r2SCAN+rVV10 predicts that the reaction Al-N + H2S → Al-SH + H-N of one molecule with one Al-N bond in amorphous-phase AlN (one site picked for a low TS, d(Al–N) = 1.84 Å, CN(attacked Al) = 4 N, CN(leaving N) = 4 Al, ∠Al–N–Al = 87°, 119°, 125° to the bond) (remark: barely checked against measurements; a learned potential made the glass; other bonds change too; probably about 0.2 eV too low, to judge by coupled cluster on molecules; the search is unsure in glasses with a metal; the attacked bond doesn't fully break) has an E_TS (vs. free gas + empty glass) of 1.95 eV and an E_a (from the molecule's lowest state next to the bond) of 0.67 eV. DD-PBE0 on r2SCAN geometries predicts that an extra Sc atom in hydrogenated amorphous silicon carbide (SiC:H) with 42% H (mean over cells' lowest sites) (remark: not checked against measurements; the glass is a bond-switching model; charge or spin leaves the guest in some cells) has a donor level (+1/0) above E_v of 2.13 eV. r2SCAN+rVV10//rev-vdW-DF2 predicts that *CH₂CH(O)CCH → *CHCCH(CH)O + *H over Rh(100) (remark: not checked against measurements) has a ΔE of reaction with adsorbates at infinite separation of -0.08 eV. rev-vdW-DF2//r2SCAN+rVV10 gives the etch step (*NH)SiF2(CH3) + H2O(g) → *NH2 + SiF2(CH3)(OH)(g) (H2O breaking the last Si-N back bond) on low-cristobalite SiO₂(101) carrying 4.9 single silanol (≡Si–OH) sites per nm² (computational cell spanning 1.63 nm² in the surface plane) (remark: r2SCAN+rVV10 missed its lab check on barriers) a ΔE‡ relative to the adsorbed reactants of 1.15 eV, a transition-state energy relative to the separated reactants of 0.51 eV and an E_a,rev (from adsorbed products) of 1.16 eV. RPBE//r2SCAN+rVV10 predicts that the reaction H* + H* → H2(g) (recombinative desorption) at two top atoms that face each other across a trough (Ga-H and As-H) on otherwise clean GaAs(110) (1.35 nm² cell) (remark: r2SCAN+rVV10 missed its lab check on barriers) has an activation energy barrier (E_a) of 0.56 eV and an E_a,rev (from adsorbed products) of 1.00 eV. r²SCAN predicts that P63mc GaN containing 1.2×10²¹ cm⁻³ of Sb_N substitutional defects (2.78% of N sites) (periodically doped with neutral impurities, r2SCAN cell parameters from before doping) (remark: not checked against measurements) has a mean linear eigenstrain of the cell of 1.000 %, a strain along the c axis if the cell were allowed to relax of 1.037 %, a lattice strain ε_⊥c for an unconstrained cell of 0.981 %, a linear lattice strain per unit dopant concentration of 8.19 Å³ and a theoretical bandgap shift caused solely by the dopants' lattice strain of -0.203 eV. ωB97M-V//ωB97X-D3(BJ) gives gas-phase ion-pair production with cation rearrangement (e⁻ + GeCl₃(NiPr₂) → GeCl₃⁻ + NiPr₂⁺ + e⁻) (remark: not checked against measurements) a thermochemical reaction threshold ΔE(0 K) of 3.75 eV. r2SCAN ΔSCF on r2SCAN+rVV10 geometries gives a C atom (bonded to 3 H and C; one of 2 alike) of intact adsorbed Hf(MeCp)2Me(OMe) on amorphous Al₂O₃ bearing 7.2 OH groups per square nanometer (θ = 0.45 nm⁻²) (remark: not checked against measurements; one small patch, and a learned potential made the glass; the surface is metastable, as it has a lower form; a bond of the surface opens) a core-level C 1s binding-energy shift (relative to C bonded to 3 H and C in gaseous Hf(MeCp)2Me(OMe)) of -0.48 eV, an initial-state part of the C 1s shift (relative to C bonded to 3 H and C in gaseous Hf(MeCp)2Me(OMe)) of 0.19 eV and a final-state (screening) part of the C 1s shift (relative to C bonded to 3 H and C in gaseous Hf(MeCp)2Me(OMe)) of -0.67 eV. r2SCAN+rVV10 on rev-vdW-DF2 geometries predicts that an ordered monolayer of the amine C8H19N (R-NH2 → RNH2*, R = octyl) on Pt(111) (clean surface) (packing density 3.75 molecules/nm², 1 per supercell) (remark: not checked against measurements) has a per-molecule reaction energy ΔE_r (from the uncoated surface and gaseous reactant, ΔE_r < 0 favorable) of -1.89 eV and a substrate work function before coating of 5.85 eV. r2SCAN+rVV10 gives the etch step (*Ge)2GeF2 + Br(g) → (*Ge)GeBrF2 + *Ge• (Br• breaking the Ge-Ge back bond; once the site has reacted with 1 F2) on Ge(111) with one F on each top Ge atom (simulation cell with a 1.25 nm² cross-section parallel to the surface) (remark: not checked against measurements; an adsorbed atom starts beneath the surface; its electronic state is in doubt; without the halogen atom's spin-orbit coupling) an energy of the product relative to the separated reactants of -1.59 eV. PBEsol ΔSCF on r2SCAN+rVV10 geometries gives a C atom (in C4H10N; bonded to 3 H and C; C-C 1.52 Å) of reacted Hf(NEt2)4 (split into C12H30HfN3 (on O) and C4H10N (on Mo)) on O(2×1)/Mo(110) with threefold-hollow adsorption at θ_O = 0.5 (θ = 0.55 nm⁻²) (remark: its lab check passed, but had no case like this; other products may be lower) a C 1s BE (vs. E_F, one-point calibration to experiment) of 284.58 eV. r2SCAN+rVV10 gives the etch step (*N)2SiF2 + HF(g) + HF(g) → (*N)SiF3 + *NH + HF(g) (HF breaking the Si-N back bond, with a second HF as the proton's relay; once the site has reacted with 1 HF) on β-Si3N4(10-10) with 4.5 NH2 and 4.5 NH per nm² (1.32 nm² cell) (remark: charges from the smooth valence density) an atoms-in-molecules charge on the reacting nitrogen atom in the transition structure of -2.04 e and an atoms-in-molecules charge on the reacting silicon atom in the transition structure of 3.17 e. r2SCAN+rVV10 gives an uncharged 180° DW in SnS-type PbSnSe₂ monolayer (top sublayer Sn/Se, bottom sublayer Pb/Se) (started on a row with a lower metal, two walls per 10 cells) (remark: not checked against measurements; the wall may be at a saddle, and functionals differ widely) a DW energy E_DW (negative if the striped state is preferred) of 15.22 meV/Å, a domain-wall width estimated from the steepest between-row gradient of 9.6 Å and a maximum polar displacement between domain walls normalized to the single-domain value of 0.96. r2SCAN+rVV10 gives a surface Cu atom (bonded to 9 Cu, and to Ni of the adsorbate; level with the adsorbate-free surface's top heavy atom; one of 3 alike) beside the adsorbed product of the step Ni(CO)4 → Ni(CO)3* + CO* on adsorbate-free Cu (111) facet (θ = 1.14 nm⁻²) (remark: the product may have lower forms) a shortest Cu–Cu bond of 2.50 Å, a d_max(Cu–Cu) of 2.58 Å and a Cu–Ni(ads) bond length of 2.48 Å. r2SCAN+rVV10 gives a neutral Ca atom on Ga's site in GaN(0001) with adsorbed H (H-covered to 0.75 monolayer, 1.05 nm² periodic surface cell) (remark: includes a rearrangement of the surface; the polar slab has an unscreened field) a Bader charge of the Ca atom (in the top atomic layer (a covered site)) of 1.53 e, a Bader charge of the Ca atom (in the top atomic layer (a threefold site)) of 1.56 e, a Bader charge of Ca in the third atomic layer of 1.46 e and a q_Bader(Ca), fifth atomic layer of 1.45 e. r²SCAN gives an O atom (bonded to 3 In and 1 Zn; 2.52 Å from the defect) at an O vacancy holding one H (charge -1; as H on metal; the missing O was bonded to 4 In; nearest metals In at 1.6 Å, In at 2.0 Å, In at 2.3 Å, In at 2.7 Å and In at 3.8 Å) in amorphous In-Ga-Zn-O (In:Ga:Zn = 4:1:1) (remark: not checked against measurements; a learned potential made the glass; it may ionize in a larger cell; metals trap two of the electrons, and in HSE06 such forms are almost never as stable as charge +1; without the cell's charged background, about 0.2 eV higher per unit of positive charge; with the core hole its sign may differ) a ΔE_B(O 1s, initial state) with respect to the pristine-film O average of 0.09 eV and an initial-state O 1s core-level shift (CLS) from the same atom's binding energy in the pristine structure of 0.30 eV. ωB97M-V/C-PCM//B3LYP-D4 predicts that the scission by aqueous HF₂⁻ of the Nb–N bond in a NbO(OH)₂-NHNbO(OH)₂ cluster modeling the oxidized surface of niobium nitride (1 M etchant, 3 more waters treated explicitly, bond from the metal to the incoming group forms first) (remark: this method missed its lab check; the vibrations don't confirm a saddle; includes the metal's uptake of water; the metal may hold too few waters; forms with a further bridge, which can be much lower, were left out) has a Gibbs free energy of TS3 (Nb-N bond cleavage) relative to the separated reactants at 25 °C of -131.0 kJ/mol. harmonic transition-state theory on optB88-vdW//rev-vdW-DF2 gives the reaction TiCpCl3* → Ti(cyclo[CCHCHCHCH])Cl3* + H* on Si-terminated C54-TiSi2(111) precovered with 8.8 Si per nm² (1.36 nm² cell) (remark: the same calculation in rev-vdW-DF2 missed its lab check on clean surfaces' barriers; the barrier may be far too high, as the top wasn't joined to the reactant; no saddle, as the path falls straight to the products; may be too fast, as any rise to the separated fragments isn't counted) a log10(k_1/s⁻¹), forward step, T = 200 °C of 2.1, a log10(k_1/s⁻¹), forward step, T = 300 °C of 3.9, a log10(k_1/s⁻¹), forward step, T = 400 °C of 5.1 and a common logarithm of the reaction probability per molecule striking the surface from the gas at 300 °C of -7.4. PBEsol on r2SCAN geometries predicts that a vanadium-for-Si substitution in ZrSi₂ (Cmcm) (lowest-energy inequivalent site) (remark: not checked against measurements) has a defect formation energy of dissolved V, chemical potentials fixed by bulk V and bulk Si of 1.40 eV. HSE06 on r2SCAN geometries predicts that MgZnO₂ (Pmc21) with 12.5% of the Zn sites occupied by Mo (2.6×10²¹ cm⁻³) (ordered alloy, neutral dopant supercell, cell not relaxed after doping (undoped r2SCAN lattice), m site, no spin-orbit) (remark: not checked against measurements; the host is distorted throughout the cell; another form is close in energy, and other methods may prefer it; the valence band edge is ill-defined) has a mean energy of the second-lowest majority-spin Mo d level in the conduction band above the valence band edge of 6.41 eV, a second-lowest majority-spin Mo d conduction-band level bottom above the VBM of 5.42 eV, a top of the second-lowest majority-spin Mo d-derived conduction-band level, measured from the valence band maximum of 7.25 eV, an occupation of the second-lowest Mo-d state within the conduction band (majority-spin channel) of 0.0 % and a second-lowest majority-spin Mo d conduction-band level weight on Mo of 38 %. LAK with a full core hole on r2SCAN geometries gives an O atom (neighbours Zn at 2.06 Å (which has 4 O), Zn at 2.17 Å (5 O), In at 2.22 Å (6 O), In at 2.29 Å (6 O), In at 2.29 Å (6 O)) in amorphous indium zinc oxide with an atomic In:Zn ratio of 1:1 (quenched, defect-free, sample ID 6, 1 eV broadening applied, energy calibrant: measured ZnO peak) (remark: such values missed their lab check; a learned potential made the glass) a leading-edge position of the O K-edge XAS at σ_abs = 0.25 Mb of 532.17 eV, an O K-edge XAS centroid (528–548 eV) of 538.06 eV, a 1st peak energy in O K-XANES (of 2 peaks) of 533.9 eV and an energy of the 2nd of 2 maxima in the oxygen K-edge X-ray absorption spectrum of 539.4 eV. r²SCAN gives polar orthorhombic (Pca21) ZrO2 with Sc on 12.5% of the cation sites and Mo on 6.25% of the cation sites (stress-free, one quasi-random Zr26Sc4Mo2O64 cell, single domain, axis 1 the long one and 3 along the polarization as counted from fluorite) (remark: not checked against measurements; uncertain, as one strain is very soft) a d33 of -3.2 pm/V, a d31 of -10.2 pm/V, a d32 of -3.7 pm/V, a d15 of -8.5 pm/V and a d24 of 7.3 pm/V. DD-PBE0 on HSE06 geometries predicts that Ti_Zr-Oᵢ in monoclinic ZrO₂ (charge -1, spin 1/2, about C1 symmetry, nucleus: Ti with 7 O at 1.84 to 2.61 Å, part of the defect, 3.64 Å from the atom with the most spin) (remark: this charge is never the stable one) has a N↑ − N↓ in the atom's Voronoi cell of -0.001 electrons. PBEsol on HSE06 geometries gives Fe_Ga-Mg_Ga in monoclinic Ga₂O₃ (charge +1, spin 3/2, on the Ga site with 6 O at a mean 2.00 Å and the Ga site with 6 O at a mean 2.00 Å, about C1 symmetry, nucleus: Fe with 6 O at 1.75 to 1.98 Å, part of the defect and with the most spin) (remark: the ground state is unsure) a N↑ − N↓ in the atom's Voronoi cell of 2.209 electrons. HSE06 (partly with r2SCAN force constants) + T-matrix and Boltzmann transport gives the point defect Ti_B in cubic BAs (Q = -1 e, N_unpaired = 2, Ti shifted off the lattice site (quasi-interstitial with adjacent vacancy), free-carrier scattering omitted) (remark: the same calculation in r2SCAN missed its lab check on dopants that give free carriers; leaves out scattering by the defect's spin or reorientation; from a small supercell, whose images affect the defect strongly) a defect concentration giving Δκ_L/κ_L,0 = −10% at 300 K of 1.8e+17 cm⁻³ and a defect concentration giving Δκ_L/κ_L,0 = −50% at 300 K of 1.8e+18 cm⁻³. r2SCAN on HSE06 geometries predicts that the point defect B_N in h-BN (P6₃/mmc) (at the measured lattice, charge -1, spin 1/2, about C3v symmetry, nucleus: B with 2 N at 1.46 Å and 1 B at 1.57 Å, 1.57 Å from the atom with the most spin, mean of 3 alike) has a nuclear quadrupole coupling constant of ¹¹B of 4.44 MHz and a N↑ − N↓ in the atom's Voronoi cell of 0.091 electrons. r2SCAN + T-matrix and Boltzmann transport gives Sb on Be's site in wurtzite BeO (P63mc) (charge +3, no free-carrier scattering, 1e20 defects/cm³) (remark: this method missed its lab check on dopants that give free carriers; the defect's scattering is probably a little low; its structure depends on the supercell's size) a lattice thermal conductivity perpendicular to the c axis at 300 K of 105 W/mK and a lattice thermal conductivity along the c axis at 300 K of 105 W/mK. r2SCAN + harmonic transition-state theory gives He hopping between interstitial positions in Mo₃Al (Pm3̄n) (remark: not checked against measurements; most of the impurity would be trapped at vacancies, so a measured diffusivity would be lower) a log₁₀ D (D in m²/s) at 100 °C of -9.5, a log₁₀ D (D in m²/s) at 400 °C of -8.2, a log₁₀ D (D in m²/s) at 800 °C of -7.7, a diffusion activation energy Q (from the slope of the Arrhenius plot at 400 °C) of 0.20 eV and a base-10 logarithm of the Arrhenius prefactor for diffusion in m²/s at 400 °C of -6.7. DLPNO-CCSD(T)/CBS//B3LYP-D4 plus ωB97M-V/SMD solvation gives the breaking of the Si-N bond in a cluster model of SiCN, SiF₃-N(CH₃)SiH₃, on reaction with OH⁻ in the aqueous phase (microsolvated by 3 extra waters, 1 mol/L etchant, associative route) (remark: this method missed its lab check) a G(product complex) − G(separated reactants) at 25 °C of -95.5 kJ/mol. r2SCAN+rVV10 predicts that the reaction Te-O + H2O → Te-OH + H-O of one molecule with one Te-O bond in amorphous-phase TeO₂ (representative scissile bond of 1.86 Å, attacked Te center 4-fold coordinated by O, departing O 2-fold by Te with a bond angle of 156°) (remark: a learned potential made the glass; other bonds change too) has a zero-point vibrational energy (ZPVE) correction to the saddle-point energy relative to the free molecule and the gas-free glass of 0.08 eV. r2SCAN with a full core hole predicts that an O atom (neighbours In at 2.12 Å (which has 4 O), In at 2.15 Å (5 O), Zn at 2.15 Å (4 O); 2.22 Å from the defect) at an O vacancy (charge +2; the missing O was bonded to 1 In, 1 Ga and 1 Zn; nearest metals In at 1.8 Å, Zn at 2.1 Å, Ga at 2.5 Å, Zn at 2.8 Å and Zn at 3.1 Å) in amorphous InGaZnO4 of low density (5.24 g/cm³) (remark: such values missed their lab check; a learned potential made the glass; includes a lasting rearrangement of the glass) has an O K-edge XAS onset shift vs. the same atom in the defect-free structure of -1.02 eV and a centre-of-gravity shift of the O K-edge absorption spectrum with respect to the same atom in the defect-free cell of -0.65 eV. ωB97M-V/SMD//B3LYP-D4 predicts that the third transition state in the aqueous cleavage of the In-As bond of In(OH)2(H2O)-AsH2 (a cluster model of InAs) by acetic acid (3 further explicit waters, etchant at 1 mol/L, a path on which the metal first binds the new group; at this point: In-As breaks) has an In(central)–As(leaving) Wiberg index of 0.13, an IAO charge on the central In atom of 1.50 e and an IAO partial charge of the leaving arsenic atom of 0.15 e.